Relaxed structures from a DFT study of the etch step (*O)3Si(OCH3) + HF(g) + NH3(g) → (*O)3SiF + CH3OH(g) + NH3(g) (HF replacing OCH3, with NH3 as the proton's relay) on α-cristobalite SiO2(101) with 4.9 OCH3 per nm²

They can include metastable forms, forms that only their symmetry keeps from distorting, and reference structures, such as a clean host or a free molecule. Many lattices were held, and may come from another functional. Learned potentials proposed many of the starting structures, and made any amorphous part.

A slab (8 C, 1 F, 36 H, 1 N, 64 O and 32 Si atoms), relaxed in r2SCAN+rVV10 with the first 40 atoms held:
142
Lattice="12.8567 0 0 -2.0524 12.6918 0 0 0 25" pbc="T T F"
H 7.08 2.814 6
H 3.353 5.987 6
H -0.375 9.16 6
H 8.755 12.333 6
H 1.73 0.184 6.474
H 10.859 3.357 6.474
H 7.132 6.53 6.474
H 3.405 9.703 6.474
O 5.86 1.102 7.332
O 2.133 4.275 7.332
O 11.262 7.448 7.332
O 7.535 10.621 7.332
Si 6.589 2.542 7.355
Si 2.862 5.715 7.355
Si -0.866 8.888 7.355
Si 8.264 12.061 7.355
Si 2.254 0.295 7.843
O 9.267 0.518 7.774
Si 11.383 3.467 7.843
O 5.539 3.691 7.774
Si 7.656 6.64 7.843
O 1.812 6.864 7.774
Si 3.929 9.813 7.843
O 10.941 10.037 7.774
O 0 2.816 7.898
O 9.129 5.989 7.898
O 5.402 9.162 7.898
O 1.675 12.335 7.898
Si 5.232 0.017 8.345
O 2.383 1.84 8.29
Si 1.505 3.19 8.345
O 11.512 5.013 8.29
Si 10.634 6.363 8.345
O 7.785 8.186 8.29
Si 6.907 9.536 8.345
O 4.058 11.358 8.29
O 7.806 2.577 8.414
O 4.078 5.75 8.414
O 0.351 8.923 8.414
O 9.481 12.096 8.414
Si 9.104 1.719 8.844
Si 5.377 4.893 8.841
Si 1.651 8.063 8.849
Si 10.777 11.238 8.843
O 10.409 2.673 8.868
O 6.681 5.848 8.867
O 2.952 9.023 8.867
O -0.773 12.191 8.869
O 5.254 0.632 9.847
O 1.533 3.825 9.832
O 10.662 7.012 9.825
O 6.961 10.168 9.827
O 8.898 1.12 10.327
O 5.176 4.283 10.319
O 1.47 7.459 10.336
O 10.553 10.646 10.327
Si 4.721 0.367 11.349
O 0.294 2.1 11.341
Si 1.004 3.552 11.332
O 9.362 5.292 11.284
Si 10.101 6.727 11.31
O 5.588 8.499 11.291
Si 6.372 9.911 11.304
O 1.913 11.632 11.362
O 9.057 7.879 11.74
O 5.358 11.109 11.668
Si 9.53 1.28 11.806
O 3.684 1.531 11.78
Si 5.82 4.467 11.79
O -0.055 4.689 11.764
Si 2.071 7.611 11.831
Si -1.684 10.784 11.81
O 11.001 0.615 11.861
O 7.28 3.785 11.861
O 3.547 6.968 11.941
O -0.216 10.112 11.854
O 9.677 2.833 12.223
O 5.971 6.029 12.171
Si 12.505 1 12.323
Si 8.787 4.181 12.306
Si 5.073 7.365 12.319
O 2.177 9.166 12.258
Si 1.282 10.509 12.325
O -1.536 12.328 12.266
O 5.93 0.404 12.421
O 2.239 3.622 12.373
O 11.327 6.771 12.363
O 7.576 9.939 12.384
O 8.563 0.511 12.846
Si 3.539 2.762 12.812
O 4.833 3.73 12.832
Si -0.249 5.907 12.817
O 1.084 6.829 12.845
Si 8.87 9.078 12.816
O 10.198 10.01 12.839
Si 5.202 12.252 12.805
O 12.534 1.63 13.818
O 8.864 4.81 13.792
O 5.226 7.957 13.815
O 1.273 11.099 13.839
O 3.346 2.197 14.324
O -0.567 5.396 14.318
O 8.583 8.552 14.316
O 4.974 11.6 14.266
H 0.663 3.765 14.733
H 6.414 6.51 14.735
H 9.716 6.841 14.679
H -0.422 10.23 14.689
H 10.91 0.825 14.849
H 6.739 10.633 14.821
C 11.997 0.937 14.939
C 0.65 10.359 14.883
H 10.003 3.545 14.983
C 9.014 4.015 14.975
C 5.591 7.195 14.961
H 1.111 9.37 14.998
H 10.398 12.636 15.043
H 8.236 3.251 15.053
C 0.389 4.742 15.146
C 9.549 7.839 15.089
H 10.503 8.38 15.119
H 3.277 4.085 15.231
C 6.006 11.339 15.22
H 4.221 0.551 15.259
H 1.288 5.357 15.258
H 4.733 6.623 15.333
C 3.606 3.061 15.437
H 3.307 12.08 15.361
H 6.492 12.274 15.513
H 4.674 3.065 15.67
H 5.918 7.895 15.733
H 12.218 1.524 15.833
H 8.935 4.688 15.831
H 0.772 10.918 15.812
N 4.957 0.181 15.858
H 6.064 1.153 16.015
F 6.837 1.81 16.083
H -0.066 4.599 16.128
H 9.158 7.754 16.105
H 5.532 10.896 16.099
H 3.044 2.681 16.293
H 2.488 12.547 16.722

A slab (8 C, 1 F, 36 H, 1 N, 64 O and 32 Si atoms), relaxed in r2SCAN+rVV10 with the first 40 atoms held:
142
Lattice="12.8567 0 0 -2.0524 12.6918 0 0 0 25" pbc="T T F"
H 7.08 2.814 6
H 3.353 5.987 6
H -0.375 9.16 6
H 8.755 12.333 6
H 1.73 0.184 6.474
H 10.859 3.357 6.474
H 7.132 6.53 6.474
H 3.405 9.703 6.474
O 5.86 1.102 7.332
O 2.133 4.275 7.332
O 11.262 7.448 7.332
O 7.535 10.621 7.332
Si 6.589 2.542 7.355
Si 2.862 5.715 7.355
Si -0.866 8.888 7.355
Si 8.264 12.061 7.355
Si 2.254 0.295 7.843
O 9.267 0.518 7.774
Si 11.383 3.467 7.843
O 5.539 3.691 7.774
Si 7.656 6.64 7.843
O 1.812 6.864 7.774
Si 3.929 9.813 7.843
O 10.941 10.037 7.774
O 0 2.816 7.898
O 9.129 5.989 7.898
O 5.402 9.162 7.898
O 1.675 12.335 7.898
Si 5.232 0.017 8.345
O 2.383 1.84 8.29
Si 1.505 3.19 8.345
O 11.512 5.013 8.29
Si 10.634 6.363 8.345
O 7.785 8.186 8.29
Si 6.907 9.536 8.345
O 4.058 11.358 8.29
O 7.806 2.577 8.414
O 4.078 5.75 8.414
O 0.351 8.923 8.414
O 9.481 12.096 8.414
Si 9.103 1.716 8.847
Si 5.379 4.895 8.833
Si 1.651 8.063 8.845
Si 10.775 11.239 8.84
O 10.408 2.676 8.865
O 6.683 5.846 8.867
O 2.948 9.025 8.869
O -0.774 12.193 8.87
O 1.536 3.847 9.824
O 10.659 7.022 9.821
O 6.952 10.155 9.826
O 5.254 0.615 9.856
O 8.904 1.118 10.324
O 5.185 4.283 10.314
O 1.478 7.435 10.327
O 10.565 10.64 10.324
Si 1.073 3.592 11.345
Si 10.142 6.761 11.325
Si 6.353 10.074 11.333
Si 4.808 0.383 11.389
O 0.443 2.114 11.421
O 9.462 5.3 11.359
O 5.537 8.665 11.428
O 1.9 11.698 11.475
O 5.454 11.36 11.601
O 11.114 0.644 11.711
Si 5.899 4.54 11.74
Si 9.601 1.227 11.776
O 3.796 1.594 11.817
O 7.341 3.828 11.795
O -0.008 4.696 11.811
Si 2.124 7.601 11.801
O 9.083 7.889 11.77
O -0.187 10.084 11.823
Si -1.653 10.773 11.796
O 3.599 6.965 11.903
O 6.06 6.117 12.039
O 9.723 2.795 12.194
O 2.23 9.166 12.192
Si 12.572 0.985 12.302
O 2.35 3.732 12.334
Si 8.849 4.143 12.297
O 11.407 6.847 12.332
Si 5.109 7.406 12.321
Si 1.304 10.474 12.306
O -1.463 12.313 12.254
O 7.619 10.011 12.359
O 5.979 0.403 12.475
Si 3.645 2.873 12.768
O 4.935 3.84 12.845
Si -0.204 5.953 12.816
Si 8.874 9.124 12.805
O 10.24 10.013 12.844
O 8.78 0.411 12.87
O 1.152 6.842 12.855
Si 5.286 12.302 13.03
O 12.512 1.542 13.83
O 8.861 4.683 13.83
O 5.211 7.765 13.898
O 1.241 10.902 13.899
O 5.075 10.926 13.935
O 3.415 2.359 14.322
O -0.576 5.478 14.322
O 8.586 8.604 14.314
F 7.13 0.583 14.535
H 6.662 6.404 14.533
H -0.448 9.907 14.609
H 10.826 0.643 14.673
H 0.584 3.779 14.665
H 9.614 6.822 14.655
H 2.292 11.991 14.728
H 1.084 9 14.754
C 0.623 9.992 14.817
C 11.897 0.773 14.862
H 4.173 0.948 14.928
H 8.398 2.918 14.861
C 9.041 3.802 14.938
C 5.769 6.924 14.894
H 10.312 12.477 14.947
H 5.746 0.288 14.995
H 10.086 3.478 14.993
H 3.23 4.318 15.032
H 10.526 8.305 15.029
C 0.295 4.721 15.146
C 9.534 7.838 15.052
N 4.72 0.12 15.246
H 5.033 6.181 15.228
H 6.411 10.067 15.237
C 5.461 10.616 15.251
C 3.53 3.324 15.372
H 1.193 5.3 15.391
H 4.566 3.377 15.723
H 6.051 7.553 15.742
H 4.702 9.958 15.691
H 12.031 1.312 15.803
H 8.789 4.357 15.845
H 0.758 10.386 15.827
H 5.577 11.509 15.877
H -0.238 4.491 16.072
H 9.189 7.794 16.088
H 2.871 3.02 16.19
H 2.56 12.673 16.245

A slab (8 C, 1 F, 36 H, 1 N, 64 O and 32 Si atoms), relaxed in r2SCAN+rVV10 with the first 40 atoms held:
142
Lattice="12.8567 0 0 -2.0524 12.6918 0 0 0 25" pbc="T T F"
H 7.08 2.814 6
H 3.353 5.987 6
H -0.375 9.16 6
H 8.755 12.333 6
H 1.73 0.184 6.474
H 10.859 3.357 6.474
H 7.132 6.53 6.474
H 3.405 9.703 6.474
O 5.86 1.102 7.332
O 2.133 4.275 7.332
O 11.262 7.448 7.332
O 7.535 10.621 7.332
Si 6.589 2.542 7.355
Si 2.862 5.715 7.355
Si -0.866 8.888 7.355
Si 8.264 12.061 7.355
Si 2.254 0.295 7.843
O 9.267 0.518 7.774
Si 11.383 3.467 7.843
O 5.539 3.691 7.774
Si 7.656 6.64 7.843
O 1.812 6.864 7.774
Si 3.929 9.813 7.843
O 10.941 10.037 7.774
O 0 2.816 7.898
O 9.129 5.989 7.898
O 5.402 9.162 7.898
O 1.675 12.335 7.898
Si 5.232 0.017 8.345
O 2.383 1.84 8.29
Si 1.505 3.19 8.345
O 11.512 5.013 8.29
Si 10.634 6.363 8.345
O 7.785 8.186 8.29
Si 6.907 9.536 8.345
O 4.058 11.358 8.29
O 7.806 2.577 8.414
O 4.078 5.75 8.414
O 0.351 8.923 8.414
O 9.481 12.096 8.414
Si 9.102 1.718 8.843
Si 5.377 4.891 8.835
Si 1.651 8.067 8.837
Si 10.777 11.238 8.84
O 10.407 2.676 8.865
O 6.68 5.847 8.868
O 2.953 9.021 8.871
O -0.775 12.193 8.869
O 1.558 3.857 9.817
O 10.681 7.008 9.828
O 6.906 10.145 9.838
O 5.278 0.616 9.851
O 8.903 1.116 10.319
O 5.178 4.266 10.308
O 1.455 7.464 10.323
O 10.58 10.617 10.319
Si 1.104 3.587 11.338
Si 10.182 6.748 11.339
Si 4.809 0.364 11.379
O 0.441 2.12 11.377
O 9.47 5.304 11.373
Si 6.385 10.057 11.375
O 1.878 11.683 11.397
O 5.632 8.616 11.543
O 11.122 0.636 11.686
O 7.361 3.772 11.743
Si 5.905 4.461 11.734
O 5.428 11.279 11.725
Si 9.618 1.238 11.76
O 3.815 1.583 11.8
O 0.038 4.708 11.799
O 3.613 6.966 11.805
Si 2.137 7.615 11.775
O 9.135 7.893 11.778
O -0.161 10.084 11.842
Si -1.626 10.771 11.785
O 6.074 6.043 12.052
O 9.756 2.803 12.181
O 2.29 9.178 12.198
O -1.442 12.322 12.197
Si 12.584 0.988 12.262
O 2.368 3.691 12.338
Si 8.849 4.131 12.281
Si 5.114 7.315 12.303
O 7.702 10.042 12.331
Si 1.334 10.479 12.296
O 11.437 6.816 12.36
O 5.97 0.322 12.471
Si 3.643 2.824 12.818
Si -0.149 5.943 12.83
O 1.192 6.863 12.848
Si 8.929 9.132 12.803
O 8.792 0.438 12.857
O 4.967 3.765 12.852
O 10.287 10.024 12.861
Si 5.31 12.341 13.097
O 12.535 1.534 13.792
O 8.795 4.67 13.813
O 5.058 7.549 13.932
O 1.388 10.824 13.903
H 2.548 0.017 14.102
O 5.508 10.944 14.106
O 3.329 2.368 14.342
O -0.443 5.451 14.342
O 8.609 8.609 14.307
F 7.076 0.536 14.515
H 7.941 2.93 14.634
H 6.842 6.687 14.588
H 4.32 10.211 14.647
H -0.492 11.323 14.64
C 0.521 11.733 14.591
H 10.746 0.966 14.692
H 0.517 3.63 14.677
H 9.6 6.807 14.668
H 3.813 8.62 14.691
H 2.628 9.874 14.694
C 11.828 0.837 14.811
H 10.003 12.455 14.796
H 4.885 1.065 14.866
C 8.614 3.755 14.895
H 5.369 5.72 14.886
C 5.785 6.732 14.859
H 1.504 5.075 15.01
H 10.549 8.275 15.012
H 7.301 11.504 14.985
C 0.494 4.652 15.066
C 9.548 7.831 15.051
N 3.547 9.552 15.051
C 4.353 1.943 15.241
H 9.581 3.339 15.196
C 6.358 11.017 15.248
H 5.091 2.738 15.39
H 6.586 9.992 15.557
H 0.909 11.855 15.604
H 8.189 4.311 15.735
H 12.135 1.25 15.775
H 5.692 7.191 15.847
H 0.173 4.633 16.11
H 9.211 7.811 16.09
H 3.559 9.559 16.064
H 5.89 11.579 16.063
H 3.877 1.714 16.197

A slab (8 C, 1 F, 36 H, 1 N, 64 O and 32 Si atoms), relaxed in r2SCAN+rVV10 with the first 40 atoms held:
142
Lattice="12.8567 0 0 -2.0524 12.6918 0 0 0 25" pbc="T T F"
H 7.08 2.814 6
H 3.353 5.987 6
H -0.375 9.16 6
H 8.755 12.333 6
H 1.73 0.184 6.474
H 10.859 3.357 6.474
H 7.132 6.53 6.474
H 3.405 9.703 6.474
O 5.86 1.102 7.332
O 2.133 4.275 7.332
O 11.262 7.448 7.332
O 7.535 10.621 7.332
Si 6.589 2.542 7.355
Si 2.862 5.715 7.355
Si -0.866 8.888 7.355
Si 8.264 12.061 7.355
Si 2.254 0.295 7.843
O 9.267 0.518 7.774
Si 11.383 3.467 7.843
O 5.539 3.691 7.774
Si 7.656 6.64 7.843
O 1.812 6.864 7.774
Si 3.929 9.813 7.843
O 10.941 10.037 7.774
O 0 2.816 7.898
O 9.129 5.989 7.898
O 5.402 9.162 7.898
O 1.675 12.335 7.898
Si 5.232 0.017 8.345
O 2.383 1.84 8.29
Si 1.505 3.19 8.345
O 11.512 5.013 8.29
Si 10.634 6.363 8.345
O 7.785 8.186 8.29
Si 6.907 9.536 8.345
O 4.058 11.358 8.29
O 7.806 2.577 8.414
O 4.078 5.75 8.414
O 0.351 8.923 8.414
O 9.481 12.096 8.414
Si 5.375 4.889 8.836
Si 1.652 8.066 8.842
Si 10.785 11.24 8.843
Si 9.102 1.714 8.858
O 10.405 2.676 8.868
O 6.678 5.848 8.868
O 2.954 9.024 8.869
O -0.775 12.201 8.868
O 5.196 0.699 9.798
O 1.569 3.871 9.809
O 10.69 6.998 9.831
O 6.858 10.162 9.837
O 5.179 4.244 10.304
O 1.478 7.467 10.332
O 10.647 10.635 10.336
O 8.938 1.114 10.353
O 0.393 2.11 11.28
Si 1.102 3.56 11.317
Si 4.94 0.416 11.364
O 9.504 5.302 11.411
Si 10.231 6.74 11.354
Si 6.47 9.959 11.396
O 2.195 11.648 11.502
O 5.826 8.492 11.587
O 7.385 3.731 11.709
Si 5.921 4.407 11.726
O 3.681 6.958 11.743
O 11.098 0.627 11.813
Si 9.608 1.261 11.821
O 0.052 4.676 11.812
Si 2.196 7.594 11.774
O 9.197 7.885 11.807
O -0.012 10.226 11.825
Si -1.516 10.813 11.787
O 3.867 1.489 11.941
O 5.39 11.053 11.887
O 6.334 0.562 12.116
O 6.12 5.97 12.073
O 9.765 2.818 12.241
O 2.356 9.137 12.224
O 7.857 10.097 12.223
O -1.428 12.364 12.226
Si 12.596 1.023 12.267
O 2.371 3.606 12.312
Si 8.842 4.139 12.294
O 11.503 6.811 12.349
Si 5.161 7.239 12.331
Si 1.492 10.491 12.365
Si -0.094 5.925 12.833
O 1.27 6.803 12.834
Si 9.039 9.167 12.782
O 10.43 10.003 12.85
Si 3.651 2.797 12.861
O 4.989 3.716 12.852
O 8.746 0.499 12.953
Si 5.331 12.288 12.985
O -0.206 1.681 13.75
O 8.717 4.679 13.824
O 5.007 7.432 13.941
O 1.521 10.824 13.961
H 2.683 0.027 14.091
O 6.159 10.969 14.213
O 8.662 8.713 14.292
F 4.433 12.521 14.336
O 3.314 2.439 14.406
O -0.401 5.457 14.35
H 6.769 6.425 14.456
H 7.43 3.226 14.604
H 9.509 6.837 14.644
C 0.659 11.758 14.61
H 0.723 3.738 14.722
H 5.339 10.499 14.711
H -0.357 11.353 14.674
H 8.051 11.579 14.686
H 10.97 1.143 14.844
C 12.063 1.082 14.892
C 8.332 3.792 14.87
C 5.984 7.039 14.907
H 4.11 8.867 14.916
H 3.274 10.283 14.948
H 12.355 0.028 14.987
H 4.95 1.304 15.049
C 9.52 7.854 15.046
H 10.55 8.226 15.047
H 9.14 3.086 15.092
C 0.568 4.745 15.121
H 1.527 5.275 15.132
C 7.102 11.397 15.19
H 6.449 7.931 15.336
N 4.115 9.816 15.29
C 4.321 2.141 15.368
H 4.956 3.016 15.542
H 1.042 11.914 15.621
H 5.479 6.465 15.689
H 6.767 12.314 15.689
H 12.412 1.624 15.774
H 8.126 4.391 15.76
H 7.24 10.599 15.923
H 0.189 4.676 16.143
H 9.149 7.837 16.075
H 3.819 1.879 16.302
H 4.052 9.767 16.301

A slab (8 C, 1 F, 36 H, 1 N, 64 O and 32 Si atoms), relaxed in r2SCAN+rVV10 with the first 40 atoms held:
142
Lattice="12.8567 0 0 -2.0524 12.6918 0 0 0 25" pbc="T T F"
H 7.08 2.814 6
H 3.353 5.987 6
H -0.375 9.16 6
H 8.755 12.333 6
H 1.73 0.184 6.474
H 10.859 3.357 6.474
H 7.132 6.53 6.474
H 3.405 9.703 6.474
O 5.86 1.102 7.332
O 2.133 4.275 7.332
O 11.262 7.448 7.332
O 7.535 10.621 7.332
Si 6.589 2.542 7.355
Si 2.862 5.715 7.355
Si -0.866 8.888 7.355
Si 8.264 12.061 7.355
Si 2.254 0.295 7.843
O 9.267 0.518 7.774
Si 11.383 3.467 7.843
O 5.539 3.691 7.774
Si 7.656 6.64 7.843
O 1.812 6.864 7.774
Si 3.929 9.813 7.843
O 10.941 10.037 7.774
O 0 2.816 7.898
O 9.129 5.989 7.898
O 5.402 9.162 7.898
O 1.675 12.335 7.898
Si 5.232 0.017 8.345
O 2.383 1.84 8.29
Si 1.505 3.19 8.345
O 11.512 5.013 8.29
Si 10.634 6.363 8.345
O 7.785 8.186 8.29
Si 6.907 9.536 8.345
O 4.058 11.358 8.29
O 7.806 2.577 8.414
O 4.078 5.75 8.414
O 0.351 8.923 8.414
O 9.481 12.096 8.414
Si 9.103 1.72 8.841
Si 5.377 4.891 8.843
Si 1.652 8.065 8.849
Si 10.778 11.237 8.845
O 10.409 2.672 8.869
O 6.68 5.848 8.867
O 2.952 9.024 8.866
O -0.773 12.192 8.868
O 5.255 0.656 9.831
O 1.535 3.825 9.831
O 10.682 7.002 9.828
O 6.924 10.166 9.834
O 8.893 1.122 10.326
O 5.182 4.269 10.318
O 1.478 7.473 10.341
O 10.568 10.643 10.331
Si 4.713 0.415 11.329
Si 0.99 3.581 11.33
O 9.327 5.333 11.295
Si 10.101 6.752 11.312
Si 6.383 9.914 11.333
O 0.256 2.142 11.358
O 5.595 8.508 11.364
O 1.943 11.662 11.37
O 3.679 1.575 11.75
O -0.052 4.744 11.73
O 9.079 7.939 11.69
O 5.361 11.104 11.74
O 11.001 0.62 11.849
Si 9.545 1.308 11.792
Si 5.815 4.45 11.794
Si 2.072 7.638 11.839
Si -1.667 10.801 11.814
O 7.281 3.778 11.881
O -0.192 10.145 11.871
O 3.542 6.985 11.961
O 9.7 2.864 12.189
O 5.964 6.015 12.157
O -1.522 12.354 12.238
Si 12.501 1.012 12.326
Si 8.789 4.198 12.305
O 2.198 9.196 12.257
Si 1.308 10.542 12.336
O 5.954 0.49 12.37
O 2.215 3.645 12.381
O 11.303 6.779 12.392
Si 5.071 7.346 12.36
O 7.608 9.972 12.379
O 8.565 0.568 12.848
Si 3.504 2.782 12.824
O 4.833 3.709 12.84
Si -0.249 5.931 12.821
O 1.065 6.879 12.848
Si 8.896 9.097 12.813
Si 5.203 12.328 12.769
O 10.222 10.036 12.855
O 12.515 1.595 13.836
O 8.873 4.789 13.809
O 1.324 11.151 13.841
O 5.214 7.857 13.888
F 4.971 11.777 14.233
O 3.224 2.257 14.324
O -0.524 5.374 14.311
O 8.587 8.515 14.275
H 6.544 6.4 14.588
H 0.571 3.655 14.744
H -0.393 10.357 14.724
H 4.343 0.569 14.797
H 11.114 0.446 14.874
H 10.193 3.639 14.926
C 0.678 10.486 14.923
C 12.155 0.782 14.951
H 8.483 3.124 15.014
C 9.156 3.987 14.955
H 1.438 5.189 15.011
H 9.783 6.964 14.961
C 5.789 7.096 14.964
H 10.756 12.596 15.02
C 4.212 1.606 15.121
H 5.174 2.128 15.062
C 0.466 4.689 15.083
H 1.127 9.502 15.104
C 9.513 7.992 15.221
H 4.369 9.341 15.241
H 7.475 10.891 15.21
H 10.424 8.601 15.254
H 4.999 6.537 15.477
H 6.265 7.797 15.649
H 9.01 4.612 15.838
H 0.799 11.103 15.816
H 12.27 1.384 15.854
H 3.88 10.668 16.049
H 0.138 4.701 16.124
H 3.864 1.621 16.155
H 9.025 8.023 16.197
N 4.315 9.76 16.167
C 7.663 10.883 16.293
H 8.743 10.798 16.447
H 3.693 9.189 16.728
H 6.083 9.826 16.727
H 7.334 11.849 16.708
O 7.046 9.79 16.937

A slab (8 C, 1 F, 36 H, 1 N, 64 O and 32 Si atoms), relaxed in r2SCAN+rVV10 with the first 40 atoms held:
142
Lattice="12.8567 0 0 -2.0524 12.6918 0 0 0 25" pbc="T T F"
H 7.08 2.814 6
H 3.353 5.987 6
H -0.375 9.16 6
H 8.755 12.333 6
H 1.73 0.184 6.474
H 10.859 3.357 6.474
H 7.132 6.53 6.474
H 3.405 9.703 6.474
O 5.86 1.102 7.332
O 2.133 4.275 7.332
O 11.262 7.448 7.332
O 7.535 10.621 7.332
Si 6.589 2.542 7.355
Si 2.862 5.715 7.355
Si -0.866 8.888 7.355
Si 8.264 12.061 7.355
Si 2.254 0.295 7.843
O 9.267 0.518 7.774
Si 11.383 3.467 7.843
O 5.539 3.691 7.774
Si 7.656 6.64 7.843
O 1.812 6.864 7.774
Si 3.929 9.813 7.843
O 10.941 10.037 7.774
O 0 2.816 7.898
O 9.129 5.989 7.898
O 5.402 9.162 7.898
O 1.675 12.335 7.898
Si 5.232 0.017 8.345
O 2.383 1.84 8.29
Si 1.505 3.19 8.345
O 11.512 5.013 8.29
Si 10.634 6.363 8.345
O 7.785 8.186 8.29
Si 6.907 9.536 8.345
O 4.058 11.358 8.29
O 7.806 2.577 8.414
O 4.078 5.75 8.414
O 0.351 8.923 8.414
O 9.481 12.096 8.414
Si 9.102 1.72 8.841
Si 5.378 4.892 8.841
Si 1.65 8.064 8.845
Si 10.778 11.238 8.847
O 10.41 2.67 8.869
O 6.68 5.848 8.867
O 2.952 9.022 8.868
O -0.773 12.192 8.868
O 5.259 0.635 9.844
O 1.541 3.804 9.845
O 10.67 7.012 9.824
O 6.957 10.173 9.827
O 8.864 1.126 10.32
O 5.178 4.279 10.318
O 1.46 7.447 10.324
O 10.572 10.654 10.337
Si 4.714 0.369 11.341
O 0.285 2.073 11.341
Si 1.005 3.521 11.342
O 9.387 5.261 11.25
Si 10.111 6.705 11.307
O 5.593 8.475 11.261
Si 6.374 9.888 11.302
O 1.895 11.639 11.342
O 9.058 7.844 11.746
O 5.347 11.063 11.7
O 10.97 0.587 11.809
Si 9.503 1.265 11.795
O 3.689 1.54 11.771
Si 5.826 4.459 11.788
O -0.044 4.669 11.772
Si 2.072 7.6 11.813
Si -1.685 10.783 11.831
O 7.286 3.78 11.858
O 3.545 6.948 11.912
O -0.209 10.129 11.899
O 9.664 2.81 12.241
O 5.973 6.019 12.172
O 2.19 9.158 12.223
Si 12.451 0.993 12.317
Si 8.798 4.176 12.293
Si 5.067 7.352 12.295
Si 1.308 10.506 12.324
O -1.572 12.327 12.307
O 5.924 0.396 12.415
O 2.219 3.568 12.414
O 11.331 6.746 12.366
O 7.577 9.899 12.38
O 8.544 0.487 12.833
Si 3.555 2.756 12.834
O 4.844 3.723 12.835
Si -0.236 5.892 12.82
O 1.089 6.826 12.833
Si 8.873 9.044 12.82
O 10.196 9.983 12.837
Si 5.181 12.229 12.809
O 12.403 1.657 13.794
O 8.879 4.855 13.755
O 5.202 7.958 13.79
O 1.387 11.092 13.834
H 2.169 0.634 14.111
O -0.527 5.393 14.33
O 8.591 8.519 14.321
O 4.93 11.641 14.294
O 3.49 2.243 14.37
H 10.564 1.261 14.712
H 0.533 3.658 14.743
H 9.824 6.89 14.738
H 6.231 10.077 14.732
H 6.45 6.625 14.787
C 11.637 1.121 14.875
C 2.551 1.302 14.887
H 8.568 3.099 14.876
C 5.515 7.172 14.937
H 1.546 9.302 14.895
H 11.845 0.054 15.017
C 8.972 4.109 14.973
H -0.022 10.145 15.04
C 1.063 10.283 14.96
C 0.443 4.687 15.101
H 1.423 5.175 15.05
C 9.582 7.882 15.129
C 5.974 11.073 15.098
H 6.855 11.72 15.098
H 4.708 6.464 15.159
H 10.496 8.485 15.171
H 10.022 4.041 15.273
H 5.893 0.246 15.44
H 1.716 1.83 15.353
H 5.391 1.802 15.428
H 3.063 0.693 15.635
H 8.41 4.64 15.743
H 11.919 1.66 15.782
H 5.634 7.854 15.781
H 1.423 10.793 15.856
N 5.924 1.12 15.965
H 0.102 4.682 16.139
H 9.173 7.785 16.136
H 5.598 11.005 16.121
H 7.414 1.317 16.186
F 8.408 1.346 16.33
H 5.437 0.983 16.844
